monoclinic RuPtGeSi (#4), -2.25% equibiaxial strain in (010) by DFT (PBE) → E_strain 10.59 meV per atom, average in-plane normal stress (+ tensile, − compressive) -5.077 GPa
tetragonal BaTiO3 (P4mm), -2.4% biaxial strain in the (110) plane by DFT (PBE) → E_strain 12.03 meV per atom, average in-plane normal stress (+ tensile, − compressive) -6.317 GPa
AlN (Fm-3m), -1.6% biaxial strain in the (111) plane by MEAM (force field) → E_strain 10.26 meV per atom, average in-plane normal stress (+ tensile, − compressive) -12.52 GPa
Na4Ag4SeSTe2 (I4mm), +3.6% biaxial strain in the (001) plane, other dimensions held by DFT (r2SCAN) → E_strain 13.31 meV per atom, average in-plane normal stress (+ tensile, − compressive) 2.386 GPa
cubic manganese titanium oxide (MnTi2O4) (#227), [001] axis strained uniaxially by +1% by PET-OMat-S (machine-learned potential) → E_strain 0.100 meV per atom, longitudinal stress in uniaxial tension (+) or compression (−) 0.247 GPa
orthorhombic tantalum tungsten arsenide (TaWAs2) (#25), [001] axis strained uniaxially by -1.5% by PET-OMAD-S (machine-learned potential) → E_strain 1.910 meV per atom, longitudinal stress in uniaxial tension (+) or compression (−) -2.526 GPa
Hf3TiC4 (Cmmm), +4.5% shear strain between [010] and [100] by PET-MAD-S 1.6 (machine-learned potential) → E_strain 12.43 meV per atom, shear stress τ 7.462 GPa
monoclinic Au-Ni-Sn compound Au2Ni3Sn2 (#12), [001] axis strained by +1.5%, remaining dimensions unchanged by PET-OMat-S (machine-learned potential) → E_strain 2.034 meV per atom, longitudinal stress in uniaxial tension (+) or compression (−) 2.434 GPa